DFT results

[HSE06 ΔSCF on r²SCAN geometries] aluminum nitride, vacancy–Hf defect pair (Vac_N–Hf_Al), charge -2, atom: Al with 3 N at 1.97 to 1.98 Å, 1.8 Å from the defect (remark: such values missed their lab check, which had only other elements): ΔE_B(Al 2p) relative to the perfect crystal = -2.05 eV
[PBEsol ΔSCF on HSE06 geometries] Al0.25Ga0.75N(0001)–Al2O3 interface structure, Al atom (bonded to 3 N at 1.80 to 1.82 Å; 2.4 Å from the defect's centre; 3.3 Å into the Al0.25Ga0.75N from the interface at the Ga face (0001) of Al0.25Ga0.75N) at an N vacancy (charge +3; 4.0 Å into the Al0.25Ga0.75N from the interface at the Ga face (0001) of Al0.25Ga0.75N) in a stack (remark: atoms' shifts narrowly missed their lab check; one small model of the interface; the glass has partly ordered; the frozen core made Al's shifts 12% off in test molecules): change in the same atom's Al 2p binding energy on introducing the defect = 1.64 eV, initial-state Al 2p binding energy shift relative to the same atom in the defect-free structure = 1.77 eV, core-hole screening contribution to the Al 2p shift with respect to the same atom in the absence of the defect = -0.13 eV
[PBEsol ΔSCF on HSE06 geometries] Al2O3-covered Si(001), Al atom (bonded to 4 O at 1.71 to 1.86 Å; 4.5 Å from the defect's centre; 3.2 Å into the amorphous Al2O3 from the interface) at a Si dangling bond (backed by two Si and one O) (charge 0; spin moment 1 μB; 0.6 Å into the Si from the interface) in a stack (remark: atoms' shifts narrowly missed their lab check; one small model of the interface; the mean of any spin-split line; the frozen core made Al's shifts 12% off in test molecules): Al 2p core-electron binding energy shift (ΔCEBE), zeroed at the interior average of the amorphous Al2O3 film without the defect = -0.75 eV
[PBEsol ΔSCF on r²SCAN geometries] sapphire (alumina), Si–Hf defect pair (Si_Al–Hf_Al), charge -2, atom: Al with 3 O at 1.79 Å, 2.4 Å from the defect (remark: such values missed their lab check, which had only other elements): ΔE_B(Al 2p) relative to the perfect crystal = -1.62 eV
[PBEsol ΔSCF on HSE06 geometries] amorphous HfO2 on amorphous Al2O3, Al atom (bonded to 5 O at 1.77 to 1.94 Å; 2.3 Å from the defect's centre; 2.1 Å into the amorphous Al2O3 from the interface) at interstitial H (charge +1; 1.9 Å into the amorphous Al2O3 from the interface) in a stack (remark: atoms' shifts narrowly missed their lab check; one small model of the interface; the frozen core made Al's shifts 12% off in test molecules): Al 2p core-electron binding energy shift (ΔCEBE), zeroed at the interior average of the amorphous Al2O3 film without the defect = 0.81 eV, initial-state part of ΔE_B(Al 2p) w.r.t. the mean E_B of interior sites in amorphous Al2O3 with the defect absent = 0.94 eV, Al 2p binding energy shift arising from final-state effects, relative to the average line inside the amorphous Al2O3 in the absence of the defect = -0.13 eV
[HSE06 ΔSCF] Al2O3/4H-SiC(0001) stack, Al atom (bonded to 1 H at 1.52 Å and 3 O at 1.74 to 1.80 Å; bonded to the added H; 2.4 Å into the amorphous Al2O3 from the interface at the Si face (0001) of 4H-SiC) at interstitial H (charge -1; 2.9 Å into the amorphous Al2O3 from the interface at the Si face (0001) of 4H-SiC) in a stack (remark: atoms' shifts narrowly missed their lab check; one small model of the interface; includes a wider rearrangement of the stack; the frozen core made Al's shifts 12% off in test molecules): change in the same atom's Al 2p binding energy on introducing the defect = -1.57 eV
[PBEsol ΔSCF on HSE06 geometries] pseudomorphic Al0.25Ga0.75N/GaN(0001), Al atom (bonded to 3 N at 1.85 to 1.86 Å; 2.0 Å from the defect's centre; 6.1 Å into the Al0.25Ga0.75N from the interface at the N face (000-1) of GaN) at an N vacancy (charge +1; 6.1 Å into the Al0.25Ga0.75N from the interface at the Ga face (0001) of GaN) in a stack (remark: atoms' shifts narrowly missed their lab check; one small model of the interface; the alloy is an ordered stand-in; the frozen core made Al's shifts 12% off in test molecules): change in the same atom's Al 2p binding energy on introducing the defect = 0.73 eV, initial-state Al 2p binding energy shift relative to the same atom in the defect-free structure = 1.07 eV, core-hole screening contribution to the Al 2p shift with respect to the same atom in the absence of the defect = -0.34 eV
[HSE06 ΔSCF on r²SCAN geometries] C-type yttrium oxide, Hf–Al defect pair (Hf_Y–Al_Y), charge +1, on the Y site with 6 O at 2.25 to 2.33 Å and the Y site with 6 O at 2.28 Å, atom: Al with 4 O at 1.81 to 1.91 Å, part of the defect (remark: such values missed their lab check, which had only other elements): Al 2p core-level binding energy shift relative to substitutional Al on the Y site in charge state 0 = 0.43 eV
[PBEsol ΔSCF on HSE06 geometries] amorphous SiO2 with an amorphous Al2O3 overlayer, Al atom (bonded to 4 O at 1.70 to 1.89 Å; 2.9 Å from the defect's centre; 3.2 Å into the amorphous Al2O3 from the interface) at an O vacancy with added 2 H (charge +2; 0.4 Å into the amorphous Al2O3 from the interface) in a stack (remark: atoms' shifts narrowly missed their lab check; one small model of the interface; includes a wider rearrangement of the stack; the frozen core made Al's shifts 12% off in test molecules): Al 2p core-electron binding energy shift (ΔCEBE), zeroed at the interior average of the amorphous Al2O3 film without the defect = 1.41 eV, initial-state part of ΔE_B(Al 2p) w.r.t. the mean E_B of interior sites in amorphous Al2O3 with the defect absent = 1.36 eV, Al 2p binding energy shift arising from final-state effects, relative to the average line inside the amorphous Al2O3 in the absence of the defect = 0.05 eV
[PBEsol ΔSCF on HSE06 geometries] amorphous In3GaZn2O8 with an amorphous Al2O3 overlayer, Al atom (bonded to 3 O at 1.74 to 1.80 Å and 1 N at 1.80 Å; bonded to the added N; 0.4 Å into the amorphous Al2O3 from the interface) at an O vacancy with added N (charge -1; 0.1 Å into the amorphous In3GaZn2O8 from the interface) in a stack (remark: atoms' shifts narrowly missed their lab check; one small model of the interface; the frozen core made Al's shifts 12% off in test molecules): Al 2p core-electron binding energy shift (ΔCEBE), zeroed at the interior average of the amorphous Al2O3 film without the defect = -0.89 eV, initial-state part of ΔE_B(Al 2p) w.r.t. the mean E_B of interior sites in amorphous Al2O3 with the defect absent = -0.64 eV, Al 2p binding energy shift arising from final-state effects, relative to the average line inside the amorphous Al2O3 in the absence of the defect = -0.25 eV
[HSE06 ΔSCF on r²SCAN geometries] m-hafnium oxide, Sr–Al defect pair (Sr_Hf–Al_Hf), charge -3, atom: Al with 6 O at 1.80 to 2.22 Å, part of the defect (remark: such values missed their lab check, which had only other elements): Al 2p core-level binding energy shift relative to substitutional Al on the Hf site in charge state -1 = -0.76 eV
[r²SCAN ΔSCF] HZO (Pc, no. 7), Y–Al defect pair (Y_Hf–Al_Hf), polar orthorhombic phase, Hf and Zr in alternate (001) planes, charge -2, atom: Al with 6 O at 1.90 to 2.05 Å, part of the defect (remark: such values missed their lab check, which had only other elements): Al 2p core-level binding energy shift relative to substitutional Al on the Hf site in charge state -1 = -0.24 eV, Al 2p BE shift due to initial-state effects, relative to the Al-on-Hf defect at q = -1 = -0.25 eV, core-hole screening contribution to the Al 2p binding-energy shift with respect to substitutional Al_Hf with charge -1 = 0.01 eV